Q: What does TASK give for SrNa2SiS3Se (Cm)?
A: The reciprocal of the direction-averaged inverse hole effective mass is 1.156 m₀.

Task: estimate the PET-OMat-S+D3(BJ) (machine-learned potential) result for AlGeSe (R-3m).
Answer: min. optical phonon freq. at Γ (imag. as negative) 50.13 1/cm

Q: What does PBEsol give for HfRuRhGa (F$\bar{4}$3m)?
A: The near-Fermi-level density of states (DOS, window half-width ≈ 0.2 eV) is 0.092 states/eV per atom.

Q: What does LDA give for CsKLi$_4$AsP (Pmm2) (remark: without LO-TO splitting)?
A: The highest Γ-point phonon frequency is 481 1/cm.

Q: What does HSE06 give for ZrCo$_2$P$_2$ (P$\bar{3}$m1) (+1% uniaxial strain along [11-20])?
A: The atomic volume is 13.7 Å^3/atom.

Q: What does LDA give for aluminum nitride (Fm$\bar{3}$m)?
A: The theoretical band gap is 4.52 eV.
In experiments on AlN (wurtzite, P63mc), the band gap is 6.02 eV (298 K).

Q: What does r2SCAN give for AuCu$_4$Sn (F$\bar{4}$3m)?
A: The atomic volume is 14.1 Å^3/atom.

Q: What does PBEsol give for Na3HgF6 (R3)?
A: The min. optical phonon freq. at Γ (imag. as negative) is 52.43 1/cm.

Task: estimate the PBEsol result for Al4BP5 (R3m) (remark: doubtful).
Answer: conduction-band effective mass 0.22 m₀

Task: estimate the SevenNet-0 (machine-learned potential) result for YSc3Al4Pb4 (Cm).
Answer: E$_{form}$ -0.29 eV atom⁻¹

Task: estimate the PBEsol result for WPt$_3$ (I4/mmm) (at 5 GPa).
Answer: atomic volume 14.8 Å^3/atom

Q: What does LDA+U+SOC give for Ag$_2$CoSiO$_4$ (I$\bar{4}$2m)?
A: The max. atomic spin moment m$_s$ is 2.674 Bohr magnetons and the maximum magnitude of the site-projected orbital moment is 0.230 Bohr magnetons.

Q: What does PBEsol+D3(BJ) give for HgAlAsSe (R3m)?
A: The atomic volume is 24.8 Å^3/atom.

Q: What does PBEsol give for Sr$_5$LaMg$_2$Ag$_4$ (I4/mmm)?
A: The atomic volume is 30.0 Å^3/atom.

Task: estimate the PET-OMat-S (machine-learned potential) result for TiPtAl$_2$ (Fm$\bar{3}$m) (remark: without LO-TO splitting).
Answer: highest Γ-point phonon frequency 317 1/cm

Q: What does LDA give for KNaCdTe$_2$ (I$\bar{4}$m2)?
A: The bulk modulus is 23 GPa.

Task: estimate the r2SCAN result for YScLu4Ta2O14 (C2/m).
Answer: density ρ 8.547 g/cc, mean NN distance 2.063 Å, a 10.30 Å, b-axis lattice constant 7.321 Å, lattice parameter c 7.317 Å and conventional-cell β 90.29 deg

Q: What does HSE06 give for WOF4 (I4)?
A: The theoretical band gap is 6.30 eV.

Task: estimate the SOGGA result for CuAl2O4 (Fd-3m).
Answer: net magnetic moment μ 0.14 μB per atom

Task: estimate the PBEsol result for ordered Hg$_{0.2}$Zn$_{0.8}$Te (I$\bar{4}$m2).
Answer: elastic Debye temperature θ$_D$ 200.3 K

Q: What does r2SCAN give for NbNi$_2$Mg (P4/mmm) (on the lattice of NbNi2In)?
A: The mean NN distance is 2.633 Å and the mean Mg-site bond distance (CN = 14) is 2.954 Å.

Q: What does PBEsol give for NiCo$_2$Si$_2$ (P3m1) (on the lattice of NiCo2Ge2)?
A: The near-Fermi-level density of states (DOS, window half-width ≈ 0.2 eV) is 0.852 states/eV per atom, the direction-averaged Drude plasma frequency is 3.993 eV, the ħω_p,ab is 4.369 eV, the c-axis Drude plasma frequency is 3.106 eV, the bulk resistivity × MFP, directional mean is 10.69 10⁻¹⁶ Ω m² and the basal-plane resistivity scaling figure of merit (ρ$_{0λ}$) is 8.882 10⁻¹⁶ Ω m².

Q: What does r2SCAN give for TiGaSi (Cmcm)?
A: The E$_{form}$ is -0.52 eV atom⁻¹.

Q: What does r2SCAN give for Sc$_3$Ru$_2$Pt (Cmmm)?
A: The near-Fermi-level density of states (DOS, window half-width ≈ 0.2 eV) is 0.422 states/eV per atom, the direction-averaged Drude plasma frequency is 5.592 eV and the bulk resistivity × MFP, directional mean is 11.35 10⁻¹⁶ Ω m².